Calculated properties

When MgRh2NiC (P4/mmm) is calculated with r2SCAN meta-GGA (remark: doubtful: the average over energy may be far from the value at the Fermi level itself, and can even change the other way), the N(E) within ~0.4 eV of E_F is 0.374 states/eV per atom.

We ran r²SCAN+rVV10 on rhombohedral BiRh₂MgO₆ (R3, rhombohedral) and found that its N(E) within ~0.4 eV of E_F is 0.272 states/eV per atom.

We ran DFT-LDA on the point defect Vac_{In}⁰ in orthorhombic GaInNAs (Pmm2, orthorhombic) (32 atoms/cell) and found that its N(E) within ~0.4 eV of E_F is 0.133 states/eV per atom.

We ran WC on the point defect Al_{Hg} in cubic HgAg₃ (Pm-3m, cubic) (on 1 of 8 sublattice sites) and found that its N(E) within ~0.4 eV of E_F is 0.270 states/eV per atom.

When the point defect Vac_{Sb}⁰ (site 3 of 3) in tetragonal Ni₃RhCa₂Sb₄ (P-4m2, tetragonal) (30 atoms/cell) is calculated with HSE06 hybrid DFT, the N(E) within ~0.4 eV of E_F is 0.422 states/eV per atom.

When the point defect Hᵢ⁰ in triclinic In₄Mg₇Ca₃ (P-1, triclinic) (28 atoms/cell) is calculated with r²SCAN+D3(BJ)+SOC, the N(E) within ~0.4 eV of E_F is 0.410 states/eV per atom.

When the point defect Ga_{Si} in tetragonal NiNbSi (P4/nmm, tetragonal) (on 1 of 8 sublattice sites) is calculated with HSE06 hybrid DFT, the N(E) within ~0.4 eV of E_F is 0.563 states/eV per atom.

We ran DFT-LDA on tetragonal SnGa₃Au₄Ba₂ (P-4m2, tetragonal) and found that its N(E) within ~0.4 eV of E_F is 0.480 states/eV per atom.

When the point defect Hf_{Nb} in tetragonal TaNb₂VC₄ (P4/mmm, tetragonal) (on 1 of 8 sublattice sites) is calculated with r2SCAN meta-GGA (remark: doubtful: the cells may differ in a second way, such as a distortion that only some of them made, so their differences needn't come from the stated change), the N(E) within ~0.4 eV of E_F is 0.423 states/eV per atom.

We ran HSE06 hybrid DFT on Lu3NiGa2In3 (P-62m) and found that its N(E) within ~0.4 eV of E_F is 0.215 states/eV per atom.

When Ca substituting for Y in LaYAgCu (F-43m) (1 in 8) is calculated with DFT (PBEsol), the N(E) within ~0.4 eV of E_F is 0.896 states/eV per atom.

When Ta2Nb9 (C2/m) is calculated with optB88-vdW, the N(E) within ~0.4 eV of E_F is 1.427 states/eV per atom.